Computed values

compound  symmetry  system  method  remark  result
monoclinic H₄NiO₂Br₂  No. 12  -  M08-SO  -  largest local magnetic moment (spin contribution) 1.695 Bohr magnetons
orthorhombic Al₄InP₂Sb₃  No. 44  -  revPBE0  -  theoretical E_g^dir 2.180 eV
tetragonal Ag₂CoSnS₄  No. 82  under biaxial strain of -0.5% in the (001) plane  DFT (PBEsol)  -  cell volume per atom 21 Å3/atom
trigonal Hg₃Zn₃S₄Se₂  No. 156  -0.75% uniaxial deformation along [112̄0]  HSE06 hybrid DFT  -  theoretical E_g^dir 0.706 eV; strain energy 0.271 meV per atom; uniaxial tensile stress (negative in compression) -0.447 GPa
trigonal LiSmAg₂P₂  No. 164  -  DFT (PBEsol)  -  theoretical band gap E_g 0.0 eV
FeRh2Ga3  P4/mmm  -  HSE06 hybrid DFT  -  cell volume per atom 13 Å3/atom
orthorhombic ScGa₂InN₄  No. 25  -  r2SCAN meta-GGA  -  cell volume per atom 13 Å3/atom
tetragonal Sc₄AsS₃  No. 139  -  DFT (PBEsol)  -  E_form -1.9 eV per atom
orthorhombic Zr₂B₃  No. 63  +1% uniaxial deformation along [001]  r2SCAN meta-GGA  -  mean density of states in a window of roughly ±0.2 eV centred on E_F 0.356 states/eV per atom; strain energy 1.707 meV per atom; uniaxial tensile stress (negative in compression) 4.630 GPa
CoGa2SSe3  P1  -  TASK  not the ground state  largest local magnetic moment (spin contribution) 2.476 Bohr magnetons
Ca2Ir4InGe3  P-4m2  -  DFT (PBEsol)  -  cell volume per atom 18 Å3/atom
3R-silver gallium oxide  -  -  DFT (PBEsol)  -  CBM effective mass 0.33 m0
CuPtF6  P-31c  -  SevenNet-0 (machine-learned potential)  -  Hill-averaged shear modulus G_H 11.88 GPa; Young's modulus (Voigt–Reuss–Hill average) 32.15 GPa; second-order elastic constant C11 47.91 GPa; second-order elastic constant C12 23.99 GPa; second-order elastic constant C13 30.86 GPa; second-order elastic constant C33 70.72 GPa
monoclinic dysprosium disilicate (Dy₂Si₂O₇)  No. 12  -  DFT (PBEsol)  -  E_form -3.2 eV per atom
NbAg  P4/mmm  -  DFT (PBEsol)  -  reflectance (589 nm) 58.57 %; 589 nm refractive index 2.311; optical extinction coefficient at a wavelength of 589 nm 3.369; 193 nm refractive index 1.203; optical extinction coefficient at a wavelength of 193 nm 1.946
rhombohedral Ba₂PtCu  No. 160  -  BEEF-vdW  -  cell volume per atom 38 Å3/atom
BaPtTeS6  P-31m  -  PET-OMat-S (machine-learned potential)  -  E_form -0.4 eV per atom
MgZn7O8  Cm  +0.8% biaxial strain in the (100) plane  DFT (PBEsol)  -  cell volume per atom 12 Å3/atom
trigonal Ga₃B₃As₄Sb₂  No. 156  biaxially strained by -3.6% in the (0001) plane, cell otherwise fixed  r2SCAN meta-GGA  doubtful  shortest Sb nearest-neighbour distance 2.250 Å
tetragonal HfCr₄Al₃  No. 123  -  r2SCAN meta-GGA  -  bulk elastic modulus 126 GPa
tetragonal Zr₅PtFe₄  No. 123  alternating spin-up and spin-down (100) planes  DFT (PBEsol)  -  D_calc 9.175 g cm⁻³; ⟨d_NN⟩ 2.725 Å
BaMnCO3F2  P63/m  spins ferromagnetic  r2SCAN meta-GGA  -  E_form -2.7 eV per atom
rhombohedral AgPd₂Sn₄  No. 166  -  HSE06 hybrid DFT  -  theoretical band gap E_g 0.0 eV
lead iodide (PbI₂)  -  2D sheet, strained -1% along both in-plane axes  DFT-LDA  -  theoretical band gap E_g 2.5 eV
tetragonal LaZnGa₃  No. 119  -  PET-MAD-S 1.6 (machine-learned potential)  -  E_form -0.6 eV per atom
orthorhombic VNi₅  No. 65  -  SevenNet-0 (machine-learned potential)  -  E_form -0.2 eV per atom
tetragonal YPd₅Se  No. 123  +1.5% uniaxial deformation along [001]  r2SCAN meta-GGA  -  mean strain normal to the load axis -0.599 %
LaPtAlGe  Cmcm  -1% uniaxial strain along [010]  MACE-MPA-0 (machine-learned potential)  -  cell volume per atom 21 Å3/atom
trigonal Ru₃CuAl₂  No. 156  -  HSE06 hybrid DFT  -  mean density of states in a window of roughly ±0.2 eV centred on E_F 0.654 states/eV per atom; Hill-averaged shear modulus G_H 80.48 GPa; Young's modulus (Voigt–Reuss–Hill average) 213.8 GPa; second-order elastic constant C11 346.3 GPa; second-order elastic constant C12 172.7 GPa; second-order elastic constant C13 107.8 GPa
monoclinic Al₅NAs₂Sb₂  No. 8  under an applied pressure of 1 GPa  SevenNet-l3i5 (machine-learned potential)  -  cell volume per atom 23 Å3/atom
trigonal Mg₃Cd₃S₄Se₂  No. 156  -  GAM  -  harmonic mean of the directional hole effective masses 0.534 m0
orthorhombic Pb₄GaTaO₈  No. 65  -  HSE06 hybrid DFT  -  CBM effective mass 0.36 m0